Crystal & System & Method & N↑ − N↓ in the atom's Voronoi cell [electrons] \\
\hline
diamond cubic elemental silicon & defect pair of a substitutional nitrogen impurity and a substitutional gold impurity (N_Si–Au_Si), charge -1, spin 1/2, about Cs symmetry, nucleus: Si with 4 Si at 2.36 Å, 5.87 Å from the atom with the most spin, mean of 2 alike & DD-PBE0 on HSE06 geometries & 0.015 \\